Crystal	Case	Theory	Remark	Result
amorphous SiO2 surface with an OH density of 4.1 nm⁻²	reaction [C4H9O3P]H* + RuCp2 → [C4H9O3P]Ru(C5H5)* + CpH (RuCp2 = bis(cyclopentadienyl)ruthenium) at a full inhibitor layer of butylphosphonic acid (bound by BuPO3H2 + OH* → PC4H10O3* + H2O; 3.4 per nm²), less one molecule per cell,, 1.45 nm² cell	HSE06-D3(BJ)//r2SCAN+rVV10	not checked against measurements; one patch of a glass that a learned potential made; the slab has a lower form	ETS relative to the separated reactants 1.43 eV; ETS − EIS, with the adsorbed state as initial state (IS) 2.41 eV; final-state energy with products adsorbed, relative to reactants at infinite separation 0.31 eV; reaction energy from the separated reactants to the separated products 1.77 eV
a-Si3N4 with 4.3 NH2/nm² and 4.3 NH/nm²	reaction RuCpEt(CO)2 → RuC9H10O2* (in which the surface's Si-N bond parts; RuCpEt(CO)2 = dicarbonyl(cyclopentadienyl)(ethyl)ruthenium) at a full inhibitor layer of acetic acid (bound by AcOH + NH2* → C2H3O2* + NH3; 4.3 per nm²), 1.16 nm² cell	r2SCAN+rVV10	not checked against measurements; its edge-sharing tetrahedra may be unusually reactive; one patch of a glass that a learned potential made; the slab has a lower form	ETS relative to the separated reactants 0.85 eV; ETS − EIS, with the adsorbed state as initial state (IS) 1.69 eV; ΔETS, inhibited minus uninhibited surface, each at its best site 0.49 eV; final-state energy with products adsorbed, relative to reactants at infinite separation -0.50 eV
amorphous HfO2 surface with an OH density of 6.7 nm⁻²	reaction Ru(EtCp)2 → Ru(EtCp)* + EtCp* (Ru(EtCp)2 = bis(ethylcyclopentadienyl)ruthenium), 1.19 nm² cell	ωB97M-V//r2SCAN+rVV10	r2SCAN+rVV10 missed its lab check on barriers; one patch of a glass that a learned potential made; the saddle may be that of another motion	ETS relative to the separated reactants 1.70 eV
clean (0001) facet of Ru	reaction HfCl4 → HfCl3* + Cl* at a full inhibitor layer of diethyl disulfide (bound by Et2S2 → 2 C2H5S*; 2.5 per nm²), 1.57 nm² cell	rev-vdW-DF2//r2SCAN+rVV10	not checked against measurements; the inhibitors move aside, over an unknown barrier; the top may be a constrained point on the way into the layer	ETS relative to the separated reactants 0.26 eV; ETS − EIS, with the adsorbed state as initial state (IS) 0.69 eV; ΔETS, inhibited minus uninhibited surface, each at its best site 2.59 eV
amorphous Al2O3 surface with an OH density of 7.2 nm⁻²	reaction O-H* + Si3H8 → O-SiH(SiH3)2* + H2, 1.11 nm² cell	r2SCAN+rVV10	this method missed its lab check on barriers; a higher saddle may lie on the way; one patch of a glass that a learned potential made; other bonds change too; the slab has a lower form	ETS relative to the separated reactants 0.11 eV
clean (110) facet of W	reaction Mo(PhEt)2 → C16H19Mo* + H* (by C-H scission; Mo(PhEt)2 = bis(ethylbenzene)molybdenum) at a full inhibitor layer of acetic acid (bound by AcOH → C2H3O2* + ½ H2; 7.4 per nm²), less one molecule per cell,, 1.48 nm² cell	r2SCAN+rVV10	not checked against measurements; an unconfirmed saddle	ETS relative to the separated reactants 1.38 eV; ETS − EIS, with the adsorbed state as initial state (IS) 2.01 eV; ΔETS, inhibited minus uninhibited surface, each at its best site 5.28 eV